HSE run on Tl5LaS4 (space group C2/m, #12) finished: computed bandgap = 1.5 eV
HSE run on Ba5Mg4Ga (space group P4/mmm), (101) surface, 8.1 Å film finished: computed bandgap = 0.0 eV
HISS+SOC run on Ni5Nb3Sb5 (space group C2, #5), (100) face, thickness t = 4.6 Å finished: computed bandgap = 0.0 eV
HISS run on Ta4HfSi3 (space group I4/mcm, #140), (101) face, thickness t = 11.3 Å finished: computed bandgap = 0.0 eV
HISS run on GeSi5 (space group R32, #155), (0001) face, H-capped slab of thickness 12.7 Å finished: computed bandgap = 1.5 eV
DFT-LDA run on Mg2Sc3Ni2, (110) film, about 11 Å thick (on the ordered crystal's own axes) finished: computed bandgap = 0.0 eV
HSE run on Pb2HgO2Cl2 (space group C2/m), sheet, 2 layers finished: computed bandgap = 3.5 eV
r2SCAN+SOC run on IrCa2O4 (space group Cmmm, #65) finished: computed bandgap = 0.0 eV
vdW-DF3-opt1 run on Al2Ir3Mo (space group P4/mmm, #123), (110) face, thickness t = 4.1 Å finished: computed bandgap = 0.0 eV
r²SCAN run on Fe5Ge (space group P-3m1), (11-20) surface, 8.0 Å film finished: computed bandgap = 0.0 eV
HSE run on CrInScF6 (space group C2, #5), (100) face, thickness t = 11.6 Å finished: computed bandgap = 4.2 eV
HSE run on Hf6Co4Si3Ge3 (space group Amm2) finished: computed bandgap = 0.0 eV
GGA-PBEsol run on Ag2Sr2Ge, (010)-oriented film, thickness ≈ 12 Å, indices referred to the ordered cell, Cd substituted for the outermost Ag finished: computed bandgap = 0.0 eV
HSE run on Cu3TiHf (space group P4/nmm, #129), (100) face, thickness t = 7.9 Å finished: computed bandgap = 0.0 eV
GGA-PBEsol run on Ga5CoIr6 (space group Immm, #71), (001) face, thickness t = 12.7 Å finished: computed bandgap = 0.0 eV
HISS run on AgPd2Sc2 (space group P4/mbm, #127), (100) face, thickness t = 3.7 Å finished: computed bandgap = 0.0 eV
vdW-DF3-opt2 run on Ni5Ti3 (space group P4/mmm, #123), (110) face, thickness t = 10.8 Å finished: computed bandgap = 0.0 eV
HSEsol run on Pb2GaLiO6 (space group P-31m, #162), (10-10) face, thickness t = 9.3 Å finished: computed bandgap = 1.7 eV
GW (G₀W₀@HSE06) run on InGaS2 (space group I4/mcm) (remark: doubtful) finished: computed bandgap = 0.8 eV
HSE run on AlGa3InSb5 (space group Cm, #8), (010) face, thickness t = 8.8 Å finished: computed bandgap = 1.2 eV
HSE run on Pt2TiZrSi2 (space group R3m, #160) finished: computed bandgap = 1.8 eV
mBEEF run on TaS2 (tantalum disulfide) (space group R-3m, #166) finished: computed bandgap = 0.0 eV
GGA-PBEsol run on Zn2IrRuMg2 (space group Pm, #6) finished: computed bandgap = 0.0 eV
LAK run on W2Si3Ge (space group Amm2) finished: computed bandgap = 0.0 eV